First-principles data

## RbLaTl2Br6 [R3], Se substituting for Br (2-fold site), 16.7% Se
CAM-B3LYP results
remark: doubtful
theoretical widest band gap in the vicinity of the Fermi level: 4.094 eV

## Ba2GeSe4 [No. 11], S_Se center (site 2 of 3), substitution level 1/16
hybrid DFT (HSE06) results
theoretical widest band gap in the vicinity of the Fermi level: 2.481 eV
theoretical energy gap between occupied and unoccupied states: 2.481 eV

## ordered Mg0.25Cd0.75Te [No. 121]
DFT (PBEsol) results
theoretical widest band gap in the vicinity of the Fermi level: 1.069 eV
theoretical energy gap between occupied and unoccupied states: 1.069 eV

## Zn8S3Se2Te3 [Pm], neutral Te vacancy (site 3 of 3), 32-atom cell
hybrid DFT (HSE06) results
theoretical widest band gap in the vicinity of the Fermi level: 1.886 eV
theoretical energy gap between occupied and unoccupied states: 1.886 eV

## WMo3S3Se5 [No. 1], V_Se (q = 0) center (site 1 of 5), calculated in a cell of 24 atoms
r²SCAN0 results
theoretical widest band gap in the vicinity of the Fermi level: 1.369 eV
theoretical energy gap between occupied and unoccupied states: 1.369 eV

## InGa5Te3Se3, V_Se (q = 0) center (site 1 of 3) in a sheet, calculated in a cell of 36 atoms
hybrid DFT (HSE06) results
theoretical widest band gap in the vicinity of the Fermi level: 2.045 eV
theoretical energy gap between occupied and unoccupied states: 2.045 eV

## rhombohedral BaTiO3 [No. 160], Cd_Ti center, substitution level 1/7
hybrid DFT (HSE06) results
theoretical widest band gap in the vicinity of the Fermi level: 3.574 eV
theoretical energy gap between occupied and unoccupied states: 0.000 eV
total spin magnetic moment of the cell: 2 Bohr magnetons
maximum site-projected spin moment: 0.221 Bohr magnetons
experimental value: undoped BaTiO3 (tetragonal, P4mm): band gap 3.2 eV

## TiMnO4 [No. 66], Ti_Mn (q = 0) center, calculated in a cell of 36 atoms
hybrid DFT (HSE06) results
theoretical widest band gap in the vicinity of the Fermi level: 3.108 eV
theoretical energy gap between occupied and unoccupied states: 3.108 eV
total spin magnetic moment of the cell: 15 Bohr magnetons
maximum site-projected spin moment: 2.729 Bohr magnetons

## Cd3HgZnS5 [P1], neutral Zn-on-Cd antisite (site 1 of 3), 30-atom cell
hybrid DFT (HSE06) results
theoretical widest band gap in the vicinity of the Fermi level: 1.785 eV
theoretical energy gap between occupied and unoccupied states: 1.785 eV

## MgGa2Se2Te2 [C2], Li substituting for Mg, 1 in 5
DD-r²SCANH results
theoretical widest band gap in the vicinity of the Fermi level: 2.050 eV
total spin magnetic moment of the cell: 1 Bohr magnetons
maximum site-projected spin moment: 0.120 Bohr magnetons

## CsB2TaO6 [No. 31]
PBE0 results
theoretical widest band gap in the vicinity of the Fermi level: 5.831 eV
theoretical energy gap between occupied and unoccupied states: 5.831 eV

## MgZnSeTe [No. 160]
EV93 results
theoretical widest band gap in the vicinity of the Fermi level: 1.155 eV
theoretical energy gap between occupied and unoccupied states: 1.155 eV

## Sn2GeS3Se3 [No. 156], S_Ge (q = 0) center, calculated in a cell of 36 atoms
DD-r²SCANH results
theoretical widest band gap in the vicinity of the Fermi level: 1.147 eV
theoretical energy gap between occupied and unoccupied states: 1.147 eV

## Mg2Pb2Se3Te [P1], neutral Se interstitial, 32-atom cell
DFT (PBEsol) results
theoretical widest band gap in the vicinity of the Fermi level: 0.973 eV
theoretical energy gap between occupied and unoccupied states: 0.973 eV

## AgAl3As2Se2 [No. 115], Sn_As center, substitution level 1/8
DFT (LDA) results
theoretical widest band gap in the vicinity of the Fermi level: 0.276 eV
theoretical energy gap between occupied and unoccupied states: 0.000 eV

## InCuHfSe3 [Cmcm], neutral Cu-on-Hf antisite, 36-atom cell
hybrid DFT (HSE06) results
theoretical widest band gap in the vicinity of the Fermi level: 0.904 eV
theoretical energy gap between occupied and unoccupied states: 0.000 eV